Al2Y2Se (R-3m) by DFT (PBEsol) → ρ0λ along c 38.70 10⁻¹⁶ Ω m², Hill-averaged Poisson ratio 0.231, polycrystalline longitudinal sound velocity 5.492 km s⁻¹, transverse sound velocity vt of the polycrystalline aggregate 3.248 km s⁻¹, elastic Debye temperature θD 380.3 K
V (vanadium) (Im-3m), uniaxial strain ε = +0.75% along [111] by AM05 → ρ0λ along c 3.344 10⁻¹⁶ Ω m², strain energy per atom 0.202 meV per atom, applied uniaxial stress (σ > 0 for tension) 0.741 GPa
YMgSiGe2 (P3m1), in the unit cell of MgYGaGe2 by DFT (PBEsol) → ρ0λ along c 24.37 10⁻¹⁶ Ω m²
GaIr3Sc2 (R-3m), in the unit cell of Y2Ir3Ga by r2SCAN meta-GGA → ρ0λ along c 8.810 10⁻¹⁶ Ω m²
CuLi2 (P4/mmm) by r2SCAN meta-GGA → ρ0λ along c 13.53 10⁻¹⁶ Ω m²
IrRuSrAs2 (I-4m2) by r2SCAN meta-GGA → ρ0λ along c 30.75 10⁻¹⁶ Ω m²
Ti3C2N (I4/mmm), in the unit cell of Zr3C2N by DFT (PBEsol) → ρ0λ along c 13.57 10⁻¹⁶ Ω m²
LaRu2Si2B (P4/mmm), on the lattice of LaRu2Al2B by r2SCAN meta-GGA → ρ0λ along c 13.10 10⁻¹⁶ Ω m²
ScHf5 (P-62m) by r2SCAN meta-GGA → ρ0λ along c 18.83 10⁻¹⁶ Ω m²
Cu2Ru3Mo (P4/mmm), in the unit cell of MoPt3Cu2 by DFT (PBEsol) → ρ0λ along c 10.08 10⁻¹⁶ Ω m²
W3Ta2Mo (P4/mmm) by r2SCAN meta-GGA → ρ0λ along c 10.54 10⁻¹⁶ Ω m²
Ta4BN (I-4m2) by r2SCAN meta-GGA → ρ0λ along c 29.87 10⁻¹⁶ Ω m²
Pt2LaGe2 (I4/mmm), in the unit cell of LaNi2Ge2 by DFT (PBEsol) → ρ0λ along c 9.021 10⁻¹⁶ Ω m²
Sn2Cd2Sr (I4/mmm) by r2SCAN meta-GGA → ρ0λ along c 29.07 10⁻¹⁶ Ω m²
Ti3Ta2Zr (P4/mmm) by r2SCAN meta-GGA → ρ0λ along c 10.71 10⁻¹⁶ Ω m²
Zn2Au2LaB (P4/mmm) by r2SCAN meta-GGA (remark: doubtful) → ρ0λ along c 34.23 10⁻¹⁶ Ω m²